{"compound": "(102) ScGeO surface", "space_group": "P4/nmm", "method": "DFT (r2SCAN)", "surface energy per unit area [J m⁻²]": 0.99}
{"compound": "(210) CsCl-type AgF surface", "method": "DFT (r2SCAN)", "surface energy per unit area [J m⁻²]": 0.48}